Simulation summary

compound; system; theory; mean Mg–O distance to the ligand's sulphuryl O [Å]; d_avg(Mg–OH) [Å]; ⟨r(Mg–OH2)⟩ [Å]; number of H-bonds donated to outer-shell waters; number of H-bonds accepted from outer-shell waters
[Mg(SO₄)(OH)(H₂O)₄]⁻ in aqueous solution; "octahedral, singlet, ligand bound by 1 sulfuryl O; ligand, in any protonation state: sulfate"; B3LYP-D4/C-PCM with 12 explicit outer waters; 2.126; 2.023; 2.125; 6; 9